Computed values

Q: What does r²SCAN+U give for CoMn2O6 (No. 12)?
A: The density is 5.19 g/cm³ and the energy above competing phases is 68 meV/atom.

Task: estimate the r²SCAN+rVV10 result for Cs2LiAcBr6 (No. 225).
Answer: density 4.45 g/cm³, energy above competing phases 45 meV/atom and cohesive energy 3.70 eV/atom